Computed values

Q: What does r2SCAN give for SrAlGeF [#129]?
A: The 11 component of the elastic stiffness tensor in Voigt notation is 128 GPa, the 12 component of the elastic stiffness tensor in Voigt notation is 29.4 GPa, the 13 component of the elastic stiffness tensor in Voigt notation is 34.5 GPa, the 33 component of the elastic stiffness tensor in Voigt notation is 82.3 GPa, the 44 component of the elastic stiffness tensor in Voigt notation is 33.5 GPa and the 66 component of the elastic stiffness tensor in Voigt notation is 30.0 GPa.

Task: estimate the r2SCAN result for SrIr3Si2 [#74].
Answer: mean atoms-in-molecules (AIM) charge on Sr 1.41 e, mean atoms-in-molecules (AIM) charge on Ir -1.19 e and mean atoms-in-molecules (AIM) charge on Si 1.08 e